First-principles data

* a-HfO₂ (6.7 OH/nm²), reaction O-H* + HfCl4 → O-HfCl3* + HCl at a full inhibitor layer of trimethoxy(propyl)silane (bound by Si(nPr)(OMe)3 + H* → SiC5H13O2* + CH4O; 2.5 per nm²), less one molecule per cell,, 1.19 nm² cell, gas at 10 Pa: transition-state theory on r²SCAN+rVV10 (remark: not checked against measurements; one patch of a glass that a learned potential made; with estimated vibrations) log10 of the net rate per site in s⁻¹, ignoring competing reactions (150 °C) 4.1, log10 of the net rate per site in s⁻¹, ignoring competing reactions (250 °C) 4.1, log10 of the net rate per site in s⁻¹, ignoring competing reactions (350 °C) 4.1
* clean tungsten (110) surface, reaction [C6H13S]* + Mo(CO)6 → [C6H13S]Mo(CO)5* + CO at a full inhibitor layer of hexanethiol (bound by HexSH → C6H13S* + ½ H2; 6.1 per nm²), less one molecule per cell,, 1.48 nm² cell, gas at 10 Pa: transition-state theory on r²SCAN+rVV10 (remark: not checked against measurements; a lower path may exist; from a constrained structure, not a true saddle; other bonds change too; the reference layer relaxed to a lower form; the top may be a constrained point on the way into the layer; with estimated vibrations) log10 of the net rate per site in s⁻¹, ignoring competing reactions (150 °C) -33.3, log10 of the net rate per site in s⁻¹, ignoring competing reactions (250 °C) -27.0, log10 of the net rate per site in s⁻¹, ignoring competing reactions (350 °C) -22.7
* amorphous SiO₂ dried to 1.4 free OH per nm², with strained Si atoms exposed, reaction BCl3 → BCl2* + Cl*, 1.45 nm² cell, gas at 10 Pa: transition-state theory on optB88-vdW//r²SCAN+rVV10 (remark: r2SCAN+rVV10 missed its lab check on sticking probabilities; one patch of a glass that a learned potential made; the product can fall back, so it assumes a further step that takes 1 s; the slab has a lower form) log10 of the net rate per site in s⁻¹, ignoring competing reactions (150 °C) 3.0, log10 of the net rate per site in s⁻¹, ignoring competing reactions (250 °C) 2.5, log10 of the net rate per site in s⁻¹, ignoring competing reactions (350 °C) 1.5, log10 of the net rate per site in s⁻¹, ignoring competing reactions (450 °C) -0.4
* a-Al₂O₃ (7.2 OH/nm²), reaction [C6H5O]* + MoCl5 → Cl* + [C6H5O]MoCl4 at a full inhibitor layer of phenol (bound by phenol + OH* → C6H5O* + H2O; 3.6 per nm²), less one molecule per cell,, 1.11 nm² cell, gas at 10 Pa: transition-state theory on r²SCAN+rVV10 (remark: not checked against measurements; from a constrained structure, not a true saddle; one patch of a glass that a learned potential made; the products lie above the transition state; the separated products may be too high; the slab has a lower form; with estimated vibrations) log10 of the net rate per site in s⁻¹, ignoring competing reactions (250 °C) 2.3, log10 of the net rate per site in s⁻¹, ignoring competing reactions (400 °C) 1.7, log10 of the net rate per site in s⁻¹, ignoring competing reactions (550 °C) 1.3
* β-Si₃N₄(0001) with 6.0 × 10¹⁴ cm⁻² OH and 6.0 × 10¹⁴ cm⁻² NH, reaction O-H* + Ru(EtCp)(dmpd) → O-Ru(EtCp)* + Hdmpd (Ru(EtCp)(dmpd) = (2,4-dimethylpentadienyl)(ethylcyclopentadienyl)ruthenium), 1.50 nm² cell, gas at 10 Pa: transition-state theory on ωB97M-V//r²SCAN+rVV10 (remark: r2SCAN+rVV10 missed its lab check on sticking probabilities; the slab has a lower form) log10 of the net rate per site in s⁻¹, ignoring competing reactions (150 °C) -8.1, log10 of the net rate per site in s⁻¹, ignoring competing reactions (250 °C) -5.4, log10 of the net rate per site in s⁻¹, ignoring competing reactions (350 °C) -3.9, log10 of the net rate per site in s⁻¹, ignoring competing reactions (450 °C) -3.3
* clean ruthenium (0001) surface, reaction MoO2Cl2 → MoO2Cl2* (between the inhibitors) at a full inhibitor layer of butanethiol (bound by BuSH → C4H9S* + ½ H2; 5.7 per nm²), less one molecule per cell,, 1.57 nm² cell, gas at 10 Pa: transition-state theory on optB88-vdW//r²SCAN+rVV10 (remark: not checked against measurements; from a constrained structure, not a true saddle; the adsorbed precursor is ionized, so this holds only at about one per cell; the top may be a constrained point on the way into the layer; with estimated vibrations) log10 of the net rate per site in s⁻¹, ignoring competing reactions (250 °C) 3.3, log10 of the net rate per site in s⁻¹, ignoring competing reactions (400 °C) 2.5, log10 of the net rate per site in s⁻¹, ignoring competing reactions (550 °C) 1.7
* clean cobalt (0001) surface, reaction HfCl4 → HfCl3* + Cl* at a full inhibitor layer of ethanol (bound by EtOH → C2H5O* + ½ H2; 5.4 per nm²), less one molecule per cell,, 1.47 nm² cell, gas at 10 Pa: transition-state theory on r²SCAN+rVV10 (remark: not checked against measurements; from a constrained structure, not a true saddle; the inhibitors move aside, over an unknown barrier; the product can fall back, so it assumes a further step that takes 1 s; the reference layer relaxed to a lower form; the top may be a constrained point on the way into the layer; with estimated vibrations) log10 of the net rate per site in s⁻¹, ignoring competing reactions (150 °C) -0.8, log10 of the net rate per site in s⁻¹, ignoring competing reactions (250 °C) -0.5, log10 of the net rate per site in s⁻¹, ignoring competing reactions (350 °C) -0.8
* clean copper (111) surface, reaction Hf(NMe2)4 → C8H23HfN4* + H* (by C-H scission; Hf(NMe2)4 = tetrakis(dimethylamido)hafnium) at a full inhibitor layer of (dimethylamino)dimethyl(octyl)silane (bound by SiMe2(nOct)(NMe2) → SiC12H28N* + ½ H2; 1.3 per nm²), 1.48 nm² cell, gas at 10 Pa: transition-state theory on r²SCAN+rVV10 (remark: not checked against measurements; an unconfirmed saddle; assumes that the H is carried off; the inhibitors move aside, over an unknown barrier; with estimated vibrations) log10 of the net rate per site in s⁻¹, ignoring competing reactions (150 °C) -12.9, log10 of the net rate per site in s⁻¹, ignoring competing reactions (250 °C) -11.5, log10 of the net rate per site in s⁻¹, ignoring competing reactions (350 °C) -10.5
* bare TiN(100), reaction Ru(PhEt)(Et-chd) → Ru(PhEt)* + Et-chd* (Ru(PhEt)(Et-chd) = (1-ethyl-1,4-cyclohexadiene)(ethylbenzene)ruthenium) at a full inhibitor layer of butylphosphonic acid (bound by BuPO3H2 → PC4H10O3* + ½ H2; 5.6 per nm²), 1.78 nm² cell, gas at 10 Pa: transition-state theory on r²SCAN+rVV10 (remark: not checked against measurements; a structure isn't fully relaxed; a surface atom is drawn up, over an unknown barrier; from a constrained structure, not a true saddle; its electronic state is in doubt; the final products' energy is unknown; with estimated vibrations) log10 of the net rate per site in s⁻¹, ignoring competing reactions (150 °C) -125.0, log10 of the net rate per site in s⁻¹, ignoring competing reactions (250 °C) -101.3, log10 of the net rate per site in s⁻¹, ignoring competing reactions (350 °C) -85.3
* a-TiO₂ (4.1 OH/nm²), reaction O-H* + Hf(NMe2)4 → O-Hf(NMe2)3* + HNMe2 (Hf(NMe2)4 = tetrakis(dimethylamido)hafnium), 1.46 nm² cell, gas at 10 Pa: transition-state theory on optB88-vdW//r²SCAN+rVV10 (remark: r2SCAN+rVV10 missed its lab check on sticking probabilities; one patch of a glass that a learned potential made) log10 of the net rate per site in s⁻¹, ignoring competing reactions (150 °C) 4.1, log10 of the net rate per site in s⁻¹, ignoring competing reactions (250 °C) 4.1, log10 of the net rate per site in s⁻¹, ignoring competing reactions (350 °C) 4.0, log10 of the net rate per site in s⁻¹, ignoring competing reactions (450 °C) 4.0